Simulation summary

B2GP-PLYP-D3(BJ)//ωB97X-D3(BJ) predicts that the gas-phase dissociative ionization e⁻ + BBr3(thf) → BBr2(thf)⁺ + Br + 2 e⁻ (thf: tetrahydrofuran) (remark: not checked against measurements) has a thermochemical reaction threshold ΔE(0 K) of 9.02 eV.
CCSD(T)//ωB97X-D3(BJ) gives the gas-phase dissociative electron attachment e⁻ + ZnCl(OSiH3) → Zn(OSiH3) + Cl⁻ (remark: not checked against measurements) a thermochemical reaction threshold ΔE(0 K) of 1.00 eV.
CCSD(T)//ωB97X-D3(BJ) gives the gas-phase ion-pair formation e⁻ + TeH(OMe) → Te(OMe)⁺ + H⁻ + e⁻ (remark: not checked against measurements) a thermochemical reaction threshold ΔE(0 K) of 10.21 eV.
CCSD(T)//ωB97X-D3(BJ) gives the gas-phase dissociative electron attachment e⁻ + iPrOH → CH3CH(CH2)OH⁻ + H (parent molecule: isopropanol) (remark: not checked against measurements) a thermochemical reaction threshold ΔE(0 K) of 3.69 eV.
B2GP-PLYP-D3(BJ)//ωB97X-D3(BJ) gives the loss of F⁻ from AsOF3 on gas-phase electron attachment to leave neutral AsOF2 (remark: not checked against measurements) a thermochemical reaction threshold ΔE(0 K) of 1.13 eV.
ωB97M-V//ωB97X-D3(BJ) predicts that the gas-phase dissociative electron attachment e⁻ + CF3C≡CH → CF3CC + H⁻ (parent molecule: 3,3,3-trifluoropropyne) (remark: not checked against measurements) has a thermochemical reaction threshold ΔE(0 K) of 5.13 eV.
CCSD(T)//ωB97X-D3(BJ) gives the gas-phase dissociative ionization e⁻ + TaCl2(OMe) → TaCl(OMe)⁺ + Cl + 2 e⁻ (remark: not checked against measurements) a thermochemical reaction threshold ΔE(0 K) of 11.96 eV.
B2GP-PLYP-D3(BJ)//ωB97X-D3(BJ) predicts that formation of the SiH3⁺ fragment ion via e⁻ + Te(SiH3) → Te + SiH3⁺ + 2e⁻ in the gas phase (remark: not checked against measurements) has a thermochemical reaction threshold ΔE(0 K) of 10.66 eV.
CCSD(T)//ωB97X-D3(BJ) predicts that the polar dissociation of an isolated RhF(CO)3 molecule to Rh(CO)3⁺ and F⁻ by electron impact (remark: not checked against measurements) has a thermochemical reaction threshold ΔE(0 K) of 8.43 eV.
B2GP-PLYP-D3(BJ)//ωB97X-D3(BJ) predicts that the gas-phase ion-pair formation e⁻ + SeO2F2 → SeOF2⁺ + O⁻ + e⁻ (remark: not checked against measurements) has a thermochemical reaction threshold ΔE(0 K) of 12.64 eV.
ωB97M-V//ωB97X-D3(BJ) predicts that dissociative electron ionisation of an isolated ZrHF molecule giving neutral ZrH, F⁺ and 2 outgoing electrons (remark: not checked against measurements; a ground state's spin is unsure) has a thermochemical reaction threshold ΔE(0 K) of 24.23 eV.
B2GP-PLYP-D3(BJ)//ωB97X-D3(BJ) predicts that dissociative electron ionisation of an isolated TeF6 molecule giving neutral TeF5, F⁺ and 2 outgoing electrons (remark: not checked against measurements) has a thermochemical reaction threshold ΔE(0 K) of 21.59 eV.